Simulation summary

Pt-site Si at the (111) ISF in Pt in Fm-3m, cubic was studied in r2SCAN meta-GGA (remark: not checked against measurements; a lower structure may be missing), where its segregation energy at the site closest to the fault plane (negative = bound) equals -0.099 eV.